Calculated properties

Within rev-vdW-DF2, an ordered monolayer of the carboxylic acid C12H24O3 (R-COOH → RCOO* + ½ H2, R = 11-hydroxyundecyl) on bare W(110) (4.04 molecules per nm², 2 per cell) (remark: not checked against measurements) is found to have a monolayer formation energy per molecule from the uncoated substrate and the vapor (negative values favorable) of -3.06 eV, a monolayer formation energy per unit area from the uncoated surface and the gas (negative if favourable) of -12.4 eV/nm² and a bare-surface work function Φ0 of 5.07 eV.
Within transition-state theory on HSE06-D3(BJ)//r2SCAN+rVV10, (cyclopentadienyl)tris(dimethylamido)hafnium adsorbed on a full inhibitor layer of (dimethylamino)trimethylsilane (bound by SiMe3(NMe2) + H* → SiC3H9* + C2H7N; 2.8 per nm²), less one molecule per cell, on amorphous SiO2 with 4.1×10¹⁴ OH/cm² (A = 1.45 nm² per cell) (remark: not checked against measurements; one patch of a glass that a learned potential made; the slab has a lower form; with estimated vibrations) is found to have an Ea(molecular desorption, 250 °C) in the Arrhenius rate law of 0.71 eV, a log10 of the rate constant for non-dissociative desorption in s⁻¹ at 150 °C of 10.6 and a log10 of the rate constant for non-dissociative desorption in s⁻¹ at 250 °C of 12.2.
An In atom (bonded to 5 O; 2.59 Å from the defect) at interstitial H (charge +1; as a hydroxyl; nearest metals In at 2.4 Å, In at 2.6 Å, Ga at 2.6 Å, Ga at 2.6 Å and Zn at 2.7 Å) in amorphous In-Ga-Zn-O (In:Ga:Zn = 3:2:1) was studied in r2SCAN (remark: not checked against measurements; a learned potential made the glass; without the cell's charged background, about 0.2 eV higher per unit of positive charge; with the core hole its sign may differ), where its initial-state indium 1s core-electron binding energy minus its mean value in the film without defects equals -0.01 eV and its In 1s BE shift (initial state only, same atom, defective minus pristine) equals 0.25 eV.
a free pair of neutral helium and manganese atoms (lowest-energy state found, with respect to the isolated atoms) was studied in scalar-relativistic CCSD(T) (remark: not checked against measurements), where its V(r = 0.05 Å) equals 10026.7 eV, its V(r = 0.07 Å) equals 6346.4 eV, its V(r = 0.1 Å) equals 3756.1 eV, its V(r = 0.125 Å) equals 2650.2 eV, its V(r = 0.15 Å) equals 1966.8 eV and its V(r = 0.2 Å) equals 1180.5 eV.
Within LAK on r2SCAN geometries, a Zn atom (bonded to 5 O; to 4 O without the defect; 3.31 Å from the defect) at an O vacancy (charge +2; the missing O was bonded to 1 In and 3 Zn; nearest metals Zn at 2.0 Å, Zn at 2.2 Å, In at 2.4 Å, Zn at 2.7 Å and Zn at 3.3 Å) in amorphous oxide of In and Zn in the atomic ratio 1:2 (remark: such values missed their lab check; a learned potential made the glass; includes a lasting rearrangement of the glass) is found to have an electric quadrupole interaction constant C_Q(⁶⁷Zn) of 20.2 MHz.
Within DD-RSH-CAM, an interstitial Ru atom (Ru_{i}) in indium(III) phosphide (remark: a lower state may be missing; this method missed its lab check) is found to have a max. stable charge state q of 2 e and a minimum stable charge state of 0.00 e.
the reaction Mo(CH2CHCH2)Cp(CO)* → MoCp(CO)* + CH2CHCH2* on Mo(110) was studied in r2SCAN+rVV10//rev-vdW-DF2 (remark: this method puts whole depositions too far uphill; close to its periodic image, so may depend on the cell's size), where its energy change of the surface reaction, each species adsorbed on its own equals -0.64 eV.
Within RPBE on rescaled PBEsol geometries, the aluminum (465) surface (space group Fm-3m, No. 225) (unreconstructed (111) vicinal) (remark: not checked against measurements) is found to have a surface energy per unit area of 0.82 J/m2. When Al (Fm-3m) is measured, the mean surface energy is 1.14 J/m² (at 23-32% of melting temperature, possibly oxidized surface, void annealing).